Simulation summary

We ran DFT (r2SCAN) on CrSi11O25 [P2] and found that its volume is 14.9 Å³/atom. We ran DFT (r2SCAN) on Ti9N11 [P4/mmm] and found that its volume is 9.9 Å³/atom. We ran DFT (r2SCAN) on the (210) surface plane of B2 IrAl and found that its surface energy is 2.38 J/m2. When Pd7GaAs2 [I4/mmm] is calculated with DFT (r2SCAN), the formation energy is -0.44 eV/atom. When Pd5AlTe2 [I4/mmm] is calculated with DFT (r2SCAN), the density is 8.44 g/cm³, the cohesive energy is 4.11 eV/atom and the states at Fermi level is 0.408 per eV per atom. When the (001) surface of Nb7Mo2O9 [P4/mmm] is calculated with DFT (r2SCAN), the surface energy is 1.62 J/m2. When Co2TlAs2 [I4/mmm] is calculated with DFT (r2SCAN), the net magnetic moment is 0.00 μB/atom. We ran DFT (r2SCAN) on SiO2 [P6222] and found that its formation energy is -3.01 eV/atom. In experiments on SiO2 (alpha quartz, P3121), the formation enthalpy is -910.94 kJ/mol, or -3.1471 eV/atom. When LaAc3O3(O2)3 [P-1] is calculated with hybrid DFT (HSE06), the net magnetic moment is 0.00 μB/atom. When Mg3Pd13Si2 [P4/mmm] is calculated with DFT (r2SCAN), the formation energy is -0.57 eV/atom. We ran DFT (r2SCAN) on MgZnSe2 [P-4m2] and found that its formation energy is -1.15 eV/atom. We ran r2SCANh on Mg4CdO5 [P2_1/m] and found that its formation energy is -2.53 eV/atom. We ran hybrid DFT (HSE06) on La3SbP2 [Immm] and found that its calculated band gap is 0.00 eV. When Cu4Sn3Sb [P-6m2] is calculated with r2SCAN+rVV10, the formation energy is -0.01 eV/atom. When Cu6GeSi2S9 [Cc] is calculated with hybrid DFT (HSE06), the calculated band gap with spin-orbit coupling is 1.74 eV. We ran r2SCAN+rVV10 on DyY3S6 [P2_1/m] and found that its energy above competing phases is 0 meV/atom. When cubic lead zirconate [Pm-3m] is calculated with hybrid DFT (HSE06), the formation energy is -2.48 eV/atom. When Er2RhSi3 [P63/mmc] is calculated with r2SCAN+rVV10, the density is 7.88 g/cm³, the energy above competing phases is -31 meV/atom and the states at Fermi level is 0.25 per eV per atom. When CdAs4 [P2_1/c] is calculated with the study of doping limits (r2SCAN, against HSE06's band edges), the p-type doping limit above the valence-band top is -1.13 eV and the n-type doping limit below the conduction-band bottom is -0.06 eV. When Hf3AsN3 [C2/m] is calculated with DFT (r2SCAN), the formation energy is -1.70 eV/atom. We ran DFT (r2SCAN) on L12 FePd3 (elements: metals) and found that its energy of the cheapest swap of two unlike atoms is 0.27 eV. We ran DFT (r2SCAN) on the (121) surface plane of ScInAl2O6 [P2_1/m] and found that its surface energy is 1.58 J/m2. We ran DFT (r2SCAN) on ZrNb2WMoO13 [Pm] and found that its volume is 14.2 Å³/atom. When LiBaCdInSe4 [I-4] is calculated with DD-RSH-CAM with spin-orbit coupling, the calculated excess of the least direct gap over the band gap by DD-RSH-CAM is 0.16 eV.